Computed values

Mo2PtC (space group P-3m1) by DFT (r2SCAN) => imaginary part of the interband dielectric function at 3 eV 20, imaginary part of the interband dielectric function at 5 eV 12
ScCuZn (space group P-6m2) by DFT (r2SCAN) => imaginary part of the interband dielectric function at 0.5 eV 106, imaginary part of the interband dielectric function at 0.75 eV 69, imaginary part of the interband dielectric function at 1 eV 29, imaginary part of the interband dielectric function at 1.25 eV 18, imaginary part of the interband dielectric function at 1.5 eV 22, imaginary part of the interband dielectric function at 2 eV 9.0
LiIrIn₂ (space group Fm3̄m, cubic) by DFT (r2SCAN) => imaginary part of the interband dielectric function at 0.5 eV 24, imaginary part of the interband dielectric function at 0.75 eV 28, imaginary part of the interband dielectric function at 1 eV 13, imaginary part of the interband dielectric function at 1.25 eV 6.1, imaginary part of the interband dielectric function at 1.5 eV 3.9, imaginary part of the interband dielectric function at 2 eV 7.6
NbBi2 (space group C2/m) by r²SCAN+rVV10 => imaginary part of the interband dielectric function at 0.5 eV 30, imaginary part of the interband dielectric function at 0.75 eV 23, imaginary part of the interband dielectric function at 1 eV 20, imaginary part of the interband dielectric function at 1.25 eV 21, imaginary part of the interband dielectric function at 1.5 eV 27, imaginary part of the interband dielectric function at 2 eV 28
LaYIn (space group I4mm, tetragonal) by DFT (r2SCAN) => imaginary part of the interband dielectric function at 3 eV 11, imaginary part of the interband dielectric function at 5 eV 5.6
La₄Mg₃Co (space group P4/mmm, tetragonal) by DFT (r2SCAN) => imaginary part of the interband dielectric function at 3 eV 9.8, imaginary part of the interband dielectric function at 5 eV 4.2
BaRu₂Si₂ (space group I4/mmm, tetragonal) by DFT (r2SCAN) => imaginary part of the interband dielectric function at 3 eV 9.5, imaginary part of the interband dielectric function at 5 eV 6.2
ScZrGe (space group I4/mmm, tetragonal) by DFT (r2SCAN) => imaginary part of the interband dielectric function at 0.5 eV 39, imaginary part of the interband dielectric function at 0.75 eV 27, imaginary part of the interband dielectric function at 1 eV 20, imaginary part of the interband dielectric function at 1.25 eV 21, imaginary part of the interband dielectric function at 1.5 eV 17, imaginary part of the interband dielectric function at 2 eV 21
Ta2NbFe3 (space group P4/mmm) by DFT (r2SCAN) => imaginary part of the interband dielectric function at 0.5 eV 31, imaginary part of the interband dielectric function at 0.75 eV 26, imaginary part of the interband dielectric function at 1 eV 29, imaginary part of the interband dielectric function at 1.25 eV 35, imaginary part of the interband dielectric function at 1.5 eV 27, imaginary part of the interband dielectric function at 2 eV 22
Fe₃Cu (space group Cmmm, orthorhombic) by DFT (r2SCAN) => imaginary part of the interband dielectric function at 0.5 eV 49, imaginary part of the interband dielectric function at 0.75 eV 34, imaginary part of the interband dielectric function at 1 eV 27, imaginary part of the interband dielectric function at 1.25 eV 21, imaginary part of the interband dielectric function at 1.5 eV 19, imaginary part of the interband dielectric function at 2 eV 17
ScPtCu₂ (space group I4/mmm, tetragonal) by DFT (r2SCAN) => imaginary part of the interband dielectric function at 3 eV 21, imaginary part of the interband dielectric function at 5 eV 9.0
Sc₂Pd₂Ga (space group Immm, orthorhombic) by DFT (r2SCAN) => imaginary part of the interband dielectric function at 3 eV 11, imaginary part of the interband dielectric function at 5 eV 7.8